DFT results

When the (10-10) facet of C14 TaCr2 (8.4 Å slab) is calculated with DFT-r2SCAN (remark: doubtful), the density of states within about 0.2 eV of the Fermi energy is 1.172 states/eV per atom.

When the (110) facet of B2 nickel monoaluminide (14.3 Å slab) is calculated with DFT (LDA), the density of states within about 0.2 eV of the Fermi energy is 0.511 states/eV per atom.

We ran PW91 on the (110) facet of full-Heusler MnRh2Ge (6.4 Å slab) and found that its density of states within about 0.2 eV of the Fermi energy is 0.720 states/eV per atom, its spin polarization near the Fermi level is 18.49 % and its max. atomic spin moment ms is 4.169 μ_B.

When the (100) facet of AgNiIn (I4mm) (9.4 Å slab) is calculated with DFT-r2SCAN, the density of states within about 0.2 eV of the Fermi energy is 0.547 states/eV per atom.

We ran DFT-PBE on the (001) facet of C49 titanium disilicide (7.1 Å slab) and found that its density of states within about 0.2 eV of the Fermi energy is 0.455 states/eV per atom.

We ran DFT-PBEsol on the (010) facet of TaWSi4 (Cmmm) (4.0 Å slab) and found that its density of states within about 0.2 eV of the Fermi energy is 1.010 states/eV per atom.

We ran DFT (LDA) on B2 PdCu (Pm-3m) (remark: doubtful) and found that its density of states within about 0.2 eV of the Fermi energy is 0.707 states/eV per atom.

When the (110) facet of RuIrNiCu (Pmm2) (8.7 Å slab) is calculated with DFT-PBE, the density of states within about 0.2 eV of the Fermi energy is 1.162 states/eV per atom.

We ran DFT-PBE on the (100) facet of SrCuNiAs2 (I-4m2) (4.1 Å slab) (remark: doubtful) and found that its density of states within about 0.2 eV of the Fermi energy is 0.323 states/eV per atom.

We ran DFT-PBEsol on Ni2Cu (I4/mmm) and found that its density of states within about 0.2 eV of the Fermi energy is 1.387 states/eV per atom, its ⟨vF⟩ is 2.284 10⁵ m/s, its spin polarization near the Fermi level is -70.70 % and its max. atomic spin moment ms is 0.510 μ_B.

When the (110) surface of W (Im-3m) (11.2 Å film) is calculated with vdW-DF-cx, the density of states within about 0.2 eV of the Fermi energy is 0.709 states/eV per atom.

When a (110) slab of IrCuAl2 (about 8 Å thick, with titanium in place of the outermost aluminum) is calculated with DFT-PBE, the density of states within about 0.2 eV of the Fermi energy is 0.645 states/eV per atom and the max. atomic spin moment ms is 0.004 μ_B.

We ran DFT-PBE on a (001) slab of Ta2NbGe6 (~14 Å thick ({0001} of the parent hexagonal lattice), outermost Ta replaced by Hf) and found that its density of states within about 0.2 eV of the Fermi energy is 0.517 states/eV per atom.

We ran BLYP on the (100) surface of VWN2 (Imm2) (9.8 Å film) and found that its density of states within about 0.2 eV of the Fermi energy is 0.473 states/eV per atom.

We ran PBE+D3(BJ) on HfZrTaSe6 (P312) and found that its density of states within about 0.2 eV of the Fermi energy is 0.373 states/eV per atom.

When the (010) facet of CoPtGeSi (Pmc21) (18.1 Å slab) is calculated with DFT-PBEsol, the density of states within about 0.2 eV of the Fermi energy is 0.321 states/eV per atom.

We ran revPBE on the (10-10) facet of molybdenum phosphide (P63/mmc) (11.1 Å slab) and found that its density of states within about 0.2 eV of the Fermi energy is 0.507 states/eV per atom.

When the (11-20) facet of MoIr (P-6m2) (9.6 Å slab) is calculated with DFT-PBEsol, the density of states within about 0.2 eV of the Fermi energy is 0.983 states/eV per atom.

When the (110) facet of ZnPb (Pm-3m) (7.8 Å slab) is calculated with WC, the density of states within about 0.2 eV of the Fermi energy is 0.503 states/eV per atom.

We ran DFT-PBE on FeNiB2 (Pmn21) (remark: doubtful) and found that its density of states within about 0.2 eV of the Fermi energy is 0.311 states/eV per atom.

When the (110) facet of AgCoAl (I4mm) (10.2 Å slab) is calculated with DFT-PBE, the density of states within about 0.2 eV of the Fermi energy is 0.750 states/eV per atom.

When the (110) facet of thorium monosulfide (Fm-3m) (8.0 Å slab) is calculated with DFT-PBEsol (remark: doubtful), the density of states within about 0.2 eV of the Fermi energy is 1.249 states/eV per atom.

We ran DFT-PBEsol on the (001) facet of rocksalt tantalum carbide (6.7 Å slab) and found that its density of states within about 0.2 eV of the Fermi energy is 0.325 states/eV per atom.

When the (100) facet of TiIrO4 (Cmmm) (6.4 Å slab) is calculated with DFT-PBE, the density of states within about 0.2 eV of the Fermi energy is 0.500 states/eV per atom.

We ran DFT-r2SCAN on the (110) surface of TiNbRu2 (P4/mmm) (4.3 Å film) (remark: doubtful) and found that its density of states within about 0.2 eV of the Fermi energy is 0.749 states/eV per atom.

When the (100) facet of PtNiSi2 (Pmn21) (7.0 Å slab) is calculated with DFT-PBEsol, the density of states within about 0.2 eV of the Fermi energy is 0.409 states/eV per atom.

We ran PBEsol+SOC on the (110) facet of cadmium oxide (Fm-3m) (5.0 Å slab) and found that its density of states within about 0.2 eV of the Fermi energy is 0.367 states/eV per atom.

When TeSe (P4/mmm) is calculated with DFT-PBEsol, the density of states within about 0.2 eV of the Fermi energy is 0.524 states/eV per atom and the ⟨vF⟩ is 14.76 10⁵ m/s.

When the (101) facet of alpha-diplatinum silicide (9.9 Å slab) is calculated with DFT-r2SCAN, the density of states within about 0.2 eV of the Fermi energy is 0.299 states/eV per atom.

We ran DFT-PBEsol on the (11-20) facet of dimolybdenum nitride (R-3m) (7.3 Å slab) and found that its density of states within about 0.2 eV of the Fermi energy is 0.861 states/eV per atom.

When Be2MnCo (Fm-3m) is calculated with DFT-PBE, the density of states within about 0.2 eV of the Fermi energy is 0.396 states/eV per atom, the ⟨vF⟩ is 4.644 10⁵ m/s, the spin polarization near the Fermi level is -27.28 % and the max. atomic spin moment ms is 2.579 μ_B.

When the (100) surface of HfTiCSi (Pmn21) (9.1 Å film) is calculated with DFT-PBEsol, the density of states within about 0.2 eV of the Fermi energy is 0.684 states/eV per atom.